Formula & Space group & Functional & Remark & Result & expt. \\
\hline
Lu2Fe3Al & P63/mmc & r2SCAN & - & largest atomic moment 2.49 μB; magnetisation 0.00 T; size of the spin polarisation at Fermi level 0.0 %; lead of parallel spins over the best other order -56 meV per magnetic atom & - \\
Li2Co2(SO4)3 & C2 & r²SCAN+U & - & largest atomic moment 2.55 μB; magnetisation 0.00 T; lead of parallel spins over the best other order -1 meV per magnetic atom & - \\
CuMnVO4 & Cmcm & r2SCAN & - & largest atomic moment 4.10 μB; magnetisation 0.00 T; lead of parallel spins over the best other order -15 meV per magnetic atom & - \\
LaGd2Fe & Pnma & PBE & - & largest atomic moment 7.06 μB; magnetisation 1.53 T; size of the spin polarisation at Fermi level 6 % & - \\
Sr2V3O9 & P21 & r²SCAN+rVV10 & - & largest atomic moment 0.69 μB; magnetisation 0.00 T; lead of parallel spins over the best other order -1 meV per magnetic atom & - \\
CeGdRu6C2 & Fm-3m & r2SCAN & - & largest atomic moment 7.02 μB; magnetisation 0.57 T; size of the spin polarisation at Fermi level 2 %; lead of parallel spins over the best other order 2 meV per magnetic atom & - \\
ferric oxide & Cm & r²SCAN+U & - & largest atomic moment 3.91 μB; magnetisation 0.00 T; lead of parallel spins over the best other order -236 meV per magnetic atom & Fe2O3 (maghemite (γ)): saturation magnetisation = 0.528 T; Fe2O3 (α, R-3c): ordered moment = 4.9 μB (for Fe) \\
Li2CrCl3F & C2/m & r²SCAN+U & the magnetic order is undecided & largest atomic moment 3.16 μB; magnetisation 0.37 T; lead of parallel spins over the best other order 0.5 meV per magnetic atom & - \\